DFT results

K2AgIrCl6 (P-3m1, trigonal), +0.5% uniaxial deformation along [1-100] / DFT (PBEsol) (remark: without LO-TO splitting) / top optical phonon: 323 cm-1
Ga3NO3 (R-3m, rhombohedral) / DFT (PBEsol) (remark: without LO-TO splitting) / top optical phonon: 765 cm-1